Calculated properties

According to r2SCAN+rVV10, BiI3 (Cmcm) has a formation enthalpy of -0.4 eV per atom. Experiment gives BiI3 (R-3) a formation enthalpy of -150.6 kJ/mol (298 K). According to HSE, Ag2CuPS4 (P-421m) has a formation enthalpy of -0.3 eV per atom. At the r²SCAN level, La2InAlO6 (P2_1/c) shows a formation enthalpy of -3.2 eV per atom. According to r²SCAN, ScW3N6 (P6_3/mcm) has a formation enthalpy of -0.9 eV per atom.